InBaTe₂F (P4/mmm, No. 123); DFT-PBEsol; formation energy -1.39 eV/atom
ZnHgMgSe₃ (Imm2, No. 44); hybrid DFT (HSE06); formation energy -0.85 eV/atom